First-principles data

Within r2SCAN, MgZn2Cl6 (C2/m) ((001) plane strained biaxially by -0.75%) is found to have a mean electron mass of 0.47 electron masses.

C7H4Br2O (P21/m) was studied in r2SCAN+D3(BJ), where its mean electron mass equals 6.85 electron masses.

C8H4N2S2 (P21/c) (under 2 GPa pressure) was studied in r2SCAN+D3(BJ) (remark: doubtful), where its mean electron mass equals 3.93 electron masses.

Within LDA, C5H8N4O4 (Cc) is found to have a mean electron mass of 4.17 electron masses.

Within LDA, PdSe2Br6 (P-1) is found to have a mean electron mass of 1.27 electron masses.

C6H6N2O2Te (P-1) (under 2 GPa pressure) was studied in LDA (remark: doubtful), where its mean electron mass equals 2.20 electron masses.

La3Ag3Bi4 (I-43d) was studied in r2SCAN, where its mean electron mass equals 0.31 electron masses.

Within HSE06, MgAg2ZrSe4 (I-4) (at the lattice parameters of MgAg2TiSe4) is found to have a mean electron mass of 0.68 electron masses.

Within HSE06+D3, C4H8N2O2Se (P-1) ((010) plane strained biaxially by -0.5%) (remark: doubtful) is found to have a mean electron mass of 3.43 electron masses.

Within LDA, C6H4F4Cl2N2 (P-1) (remark: doubtful) is found to have a mean electron mass of 5.46 electron masses.

Within HSE06+D3, N (Cmcm) (under 3 GPa pressure) is found to have a mean electron mass of 1.55 electron masses.

Within PBEsol, Sr2ZrO2Te2 (I4/mmm) (remark: doubtful) is found to have a mean electron mass of 0.46 electron masses.